Relaxed structures from a DFT study of a free-standing 0.46 nm thick (010) film of RhSi (Pnma); 3 atomic layers

They can include metastable forms, forms that only their symmetry keeps from distorting, and reference structures, such as a clean host or a free molecule. Many lattices were held, and may come from another functional.

A film (6 Rh and 6 Si atoms), relaxed in PBEsol:
12
Lattice="5.5466 0 0 0 6.3818 0 0 0 18.1" pbc="T T F"
Si 3.804 0.231 7.601
Si 1.031 2.96 7.601
Rh 2.837 4.496 7.596
Rh 0.064 5.077 7.596
Rh 5.474 1.35 9.05
Rh 2.7 1.841 9.05
Si 4.461 3.607 9.05
Si 1.688 5.966 9.05
Si 3.804 0.231 10.499
Si 1.031 2.96 10.499
Rh 2.837 4.496 10.504
Rh 0.064 5.077 10.504

A film (6 Rh and 6 Si atoms), relaxed in r2SCAN:
12
Lattice="5.5466 0 0 0 6.3818 0 0 0 18.1" pbc="T T F"
Si 3.795 0.231 7.592
Si 1.021 2.96 7.592
Rh 2.845 4.49 7.577
Rh 0.072 5.083 7.577
Rh 5.466 1.358 9.05
Rh 2.693 1.833 9.05
Si 4.472 3.624 9.05
Si 1.699 5.949 9.05
Si 3.795 0.231 10.508
Si 1.021 2.96 10.508
Rh 2.845 4.49 10.523
Rh 0.072 5.083 10.523

A film (6 Rh and 6 Si atoms, net moment 1.4 μB), relaxed in r2SCAN:
12
Lattice="5.5466 0 0 0 6.3818 0 0 0 18.1" pbc="T T F"
Si 3.797 0.239 7.593
Si 1.024 2.952 7.593
Rh 2.829 4.498 7.615
Rh 0.056 5.075 7.615
Rh 5.487 1.343 9.05
Rh 2.714 1.848 9.05
Si 4.478 3.577 9.05
Si 1.704 5.996 9.05
Si 3.797 0.239 10.507
Si 1.024 2.952 10.507
Rh 2.829 4.498 10.485
Rh 0.056 5.075 10.485
